r2SCAN on r2SCAN+rVV10 geometries run on clean α-Al₂O₃(1-102) surface, reacted SiMe3Cl (split into C3H9Si (on O) and Cl (on Al)), coverage 0.82 per nm² (remark: other products may be lower) finished: shift of the vacuum level by the adsorbate (relative to the adsorbate-free surface) = -0.04 eV
r2SCAN on HSE06 geometries run on monoclinic ZrO2 [P21/c], Ga on Zr's site next to N on O's site, charge +1, spin 1/2, on the O site with 3 Zr at a mean 2.09 Å, about C1 symmetry, nucleus: O with 1 N at 1.38 Å and 3 Zr at 2.18 to 2.38 Å, 1.38 Å from the atom with the most spin (remark: this charge is never the stable one; in a test radical the isotropic part was over 25% off the all-electron value) finished: isotropic ¹⁷O hyperfine coupling a = -25.7 MHz, axial ¹⁷O hyperfine coupling b (A∥ = a + 2b) = -26.4 MHz
r2SCAN-D4//ωB97X-D3(BJ) run on the gas-phase protolysis TaBr5 + CH3SH → Ta(CH3S)Br4 + HBr (remark: the same calculation in ωB97M-V missed its lab check on transition metals' reaction enthalpies) finished: reaction enthalpy at 298 K = 15.3 kJ/mol
HSE06//r2SCAN+rVV10 run on I-covered Ge(100) at 6.3 I atoms/nm², starting from the clean p(2×2) buckled-dimer surface, 1.28 nm² cell (remark: r2SCAN+rVV10 missed its lab check on level shifts) finished: shift of the vacuum level from the unmodified surface (against the potential deep in the slab) = 0.74 eV
DFT-r2SCAN run on amorphous In-Ga-Zn-O (In:Ga:Zn = 1:3:6), Zn atom (bonded to 4 O; 3.68 Å from the defect) at an O vacancy holding one H (charge -1; as H on metal; the missing O was bonded to 1 Ga and 3 Zn; nearest metals Zn at 1.5 Å, Ga at 1.7 Å, Zn at 2.0 Å, Zn at 2.3 Å and Ga at 3.5 Å) (remark: such values missed their lab check; a learned potential made the glass; metals trap two of the electrons, and in HSE06 such forms are almost never as stable as charge +1) finished: quadrupole coupling C_Q of ⁶⁷Zn = 28.0 MHz, field-gradient asymmetry η = 0.89
rev-vdW-DF2//r2SCAN+rVV10 run on α-cristobalite SiO₂(101) with a single-silanol density of 4.9 nm⁻², reaction Zn-O-H* + LaCp3 → Zn-O-La(C5H5)2* + CpH (next cycle's ligand exchange; following O-H* + ZnMe2 → O-ZnMe* + CH4 and then O-ZnMe* + H2O → O-Zn(OH)* + CH4; the grafted Zn is bonded to one O and one OH of the surface), 1.63 nm² cell (remark: not checked against measurements; includes a rearrangement of the surface; other bonds change too) finished: adsorption energy before reaction (negative if bound) = -1.40 eV
PBEsol ΔSCF on r2SCAN+rVV10 geometries run on hydroxylated m-HfO₂(-111) slab with 2.3 singly coordinated and 2.3 bridge-bonded OH groups per nm² of surface, O atom (in C11H19O2; bonded to C, and to Hf of the surface; accepting an H bond from O; one of 2 alike) of reacted 2,2,6,6-tetramethyl-3,5-heptanedione (enol) (split into C11H19O2 (on Hf) and H (on O)), coverage 0.57 per nm² (remark: not checked against measurements; other products may be lower) finished: core-level O 1s binding-energy shift (relative to O bonded to C in gaseous Hthd) = -0.37 eV
HSE06+D3(BJ) run on O at an interstitial site near the interface between the MoS₂ monolayer and its amorphous SiO₂ overlayer, 0.1 Å into the monolayer MoS2 from interface 1, bonded to 1 S at charge 0, bonded to 1 S at charge -2, Fermi level at the VBM of monolayer MoS2, against O2 molecules (remark: one site in one model; a charge may be bound only by the small cell; not checked against measurements) finished: formation energy (charge -1) = 1.47 eV
HSE06 on r2SCAN geometries run on amorphous In-Ga-O with In:Ga = 1:1, O atom (bonded to 2 In and 1 Ga; 2.78 Å from the defect) at an O vacancy (charge 0; the missing O was bonded to 1 In and 2 Ga; nearest metals In at 1.3 Å, Ga at 1.6 Å, In at 3.5 Å, Ga at 3.5 Å and Ga at 3.5 Å) (remark: such values missed their lab check; a learned potential made the glass; includes a lasting rearrangement of the glass) finished: quadrupole coupling C_Q of ¹⁷O = 5.57 MHz
LC-ωPBE-D3(BJ)/SMD//B3LYP-D4 run on the aqueous oxidation of the Si-C bond of SiF3-CH2SiH3 (a cluster model of SiC or SiCO) by H2O2 with F⁻, 3 further explicit waters, etchant at 1 mol/L, its parts already together, multistep oxidation (remark: this method missed its lab check) finished: Gibbs energy barrier at 25 °C (largest rise from the reactants or any minimum reached first) = 139.0 kJ/mol, log10 of the Eyring rate per bond in s⁻¹ (25 °C, 1 mol/L of preassociated etchant) = -11.6
r2SCAN on r2SCAN+rVV10 geometries run on clean hexagonal La₂O₃(0001), C atom (bonded to 3 H and C) of intact adsorbed acetic acid, coverage 0.83 per nm² (remark: at best metastable, as a reacted form is lower) finished: Bader charge of C (ground state) = 0.01 e
DFT-PBEsol run on HfO₂:Ti (12.5 cat%) in the monoclinic P21/c phase, clamped to the polar phase's (111) plane at -2% biaxial strain, in its own lowest orientation, one quasi-random Hf28Ti4O64 cell (remark: not checked against measurements; the monoclinic phase is strongly distorted) finished: energy relative to the polar Pca21 film = -14.3 meV per formula unit
optB88-vdW on rev-vdW-DF2 geometries run on clean ruthenium (0001) surface, ordered monolayer of the phosphonic acid C18H39O3P (R-PO(OH)2 → RPO3* + H2, R = octadecyl), 3.97 molecules per nm², 1 per cell (remark: not checked against measurements; noisy by about 0.05 eV) finished: work function of the uncoated surface = 5.32 eV
r2SCAN+rVV10 run on Al/Ta co-substituted Pca2₁ ZrO₂ (Al on 6.25% of cation sites, Ta on 6.25% of cation sites), (001) film at -2% biaxial strain, one quasi-random Zr28Al2Ta2O64 cell, uniform polarization reversal with oxygen crossing the cation planes, through Pbcm finished: volume per cation site (at the transition state) = 32.20 Å³, calculated band gap (at the transition state) = 4.0 eV
PBEsol ΔSCF on r2SCAN+rVV10 geometries run on a-InGaZnO₄ functionalized with OH at 6.9 groups/nm², surface Ga atom (bonded to 4 O; 4.7 Å below the adsorbate-free surface's top heavy atom) beside the adsorbed product of the step O-Sn(OMe)3* + H2O → O-Sn(OH)(OMe)2* + MeOH (earlier: Sn(OMe)4 monomer binds at O-H and loses OMe as MeOH), coverage 0.86 per nm² (remark: its lab check passed, but had no case like this; one small patch, and a learned potential made the glass; the surface is metastable, as it has a lower form; the product may have lower forms) finished: core-level Ga 2p3/2 binding-energy shift (relative to the substrate's own line) = -0.03 eV
LAK on r2SCAN geometries run on BAs (F-43m) with O on 1.56% of the As sites (5.7×10²⁰ cm⁻³), periodic array of neutral dopants, at the undoped r2SCAN lattice, site symmetry mm2, no spin-orbit coupling (remark: not checked against measurements; another form is close in energy, and other methods may prefer it; one dopant per cell can't show mixed charge states) finished: number of free carriers per dopant in the host's bands = 0.00
rev-vdW-DF2 run on pristine Ir(111), band of the rock of CH3 bonded to Si (the highest in wavenumber of 3 such; 3 modes per cell) at the reacting site before the step Cl* + SiMe3* → SiMe3Cl (earlier: SiMe3Cl dissociates at its bond to Cl), 1.0 nm² cell (remark: such values missed their lab check in r2SCAN+rVV10) finished: harmonic wavenumber (intensity-weighted mean) = 801 cm-1
PBEsol on r2SCAN geometries run on an extra Sr atom in organosilicate glass (SiCOH) with one methyl group to three Si, charge +1, Fermi level at mid-gap, mean over cells' lowest sites (remark: not checked against measurements; the glass is a bond-switching model) finished: solution energy (against bulk Sr) = -0.44 eV, solution energy (against a free Sr atom) = -2.25 eV
DFT-HSE06 run on cassiterite (SnO₂), zinc-gallium pair (Zn_Sn–Ga_Sn), charge -2, spin 1/2, about Cs symmetry, nucleus: Ga with 6 O at 1.93 to 2.09 Å, part of the defect, 2.09 Å from the atom with the most spin finished: quadrupole coupling eQVzz/h of ⁶⁹Ga = -8.30 MHz, field-gradient asymmetry η = 0.87, net spin on the atom (in its Voronoi cell) = -0.007 electrons, net s spin on the atom (in its PAW sphere) = -0.003 electrons, net p spin on the atom (in its PAW sphere) = -0.006 electrons, net d spin on the atom (in its PAW sphere) = -0.001 electrons
DFT-r2SCAN run on amorphous Ga-Zn oxide (Ga:Zn = 1:2), Zn atom (bonded to 4 O; 3.48 Å from the defect) at an O vacancy holding one H (charge -1; as H on metal; the missing O was bonded to 1 Ga and 3 Zn; nearest metals Zn at 1.8 Å, Zn at 1.9 Å, Ga at 2.3 Å, Zn at 2.4 Å and Zn at 3.3 Å) (remark: such values missed their lab check; a learned potential made the glass; metals trap two of the electrons, and in HSE06 such forms are almost never as stable as charge +1; includes a lasting rearrangement of the glass) finished: quadrupole coupling C_Q of ⁶⁷Zn = 22.9 MHz, field-gradient asymmetry η = 0.64
DFT-HSE06 run on zircon-type ZrSiO₄, interstitial gold diffusion, path: the lowest for long-range travel along one line, charge +1 (remark: not checked against measurements) finished: lowest principal value of the saddle's elastic dipole less the ground state's orientation average (positive if it expands the crystal) = -2.2 eV, middle principal value of the saddle's elastic dipole less the ground state's orientation average (positive if it expands the crystal) = -1.2 eV, highest principal value of the saddle's elastic dipole less the ground state's orientation average (positive if it expands the crystal) = 2.4 eV
LAK ΔSCF on r2SCAN geometries run on amorphous In-Zn oxide (In:Zn = 1:2), O atom (neighbours In at 2.08 Å (which has 5 O), In at 2.15 Å (6 O), In at 2.16 Å (6 O); 2.51 Å from the defect) at interstitial H (charge -1; as H on metal; nearest metals In at 1.9 Å, Zn at 2.0 Å, In at 2.2 Å, In at 3.2 Å and In at 3.2 Å) (remark: not checked against measurements; a learned potential made the glass; usually not the lowest form at this charge; without the cell's charged background, about 0.2 eV higher per unit of positive charge) finished: core-level O 1s binding-energy shift (relative to its element's mean in the defect-free film) = -1.08 eV
r2SCAN+rVV10 run on short-circuited TiN(111)/ZrO₂(001)/TiN(111) capacitor with a polar Pca2_1 film and Ti-terminated electrodes, 8 cation planes thick, rock-salt TiN strained to fit the film, abrupt single-domain model, polarization counted from cubic fluorite, with 1 O removed for each outermost cation at its top interface, polarized toward the top interface, planes counted from the interface that the polarization points away from (remark: not checked against measurements; the film became distorted at an interface) finished: density of states at the Fermi level in cation plane 7 = 0.21 per eV per cation, density of states at the Fermi level in cation plane 8 = 0.49 per eV per cation
binary-encounter-Bethe (BEB) theory on G0W0 levels//ωB97X-D3(BJ) run on gaseous CBr3I, name: tribromoiodomethane (remark: not checked against measurements) finished: total electron-impact ionization cross section at 70 eV = 19.9 Å², total electron-impact ionization cross section at 100 eV = 18.5 Å², total electron-impact ionization cross section at 200 eV = 13.7 Å², total electron-impact ionization cross section at 500 eV = 7.61 Å², total electron-impact ionization cross section at 1000 eV = 4.51 Å²